r2SCAN+rVV10 and r2SCAN predicts that Cd2ZnSe3 in Imm2, No. 44 has a frequency of the strongest Raman-active phonon of 54 cm⁻¹, an area % of the strongest Raman peak of 37, a Raman efficiency of the strongest peak of 190 ×10⁻⁹ per cm per sr, a Raman scattering efficiency integrated over the whole spectrum of 500 ×10⁻⁹ per cm per sr and a mean ε_∞ of 6.52. HSE06 + spin-orbit coupling predicts that p-type conduction in Zn2GeSiAs4 in I-42m, No. 121 has an absolute Seebeck coefficient S(T = 900 K) at doping level N = 1e+18 cm⁻³ of -59 μV/K, an absolute Seebeck coefficient S(T = 900 K) at doping level N = 1e+19 cm⁻³ of 259 μV/K, an absolute Seebeck coefficient S(T = 900 K) at doping level N = 1e+20 cm⁻³ of 237 μV/K and an absolute Seebeck coefficient S(T = 900 K) at doping level N = 1e+21 cm⁻³ of 108 μV/K.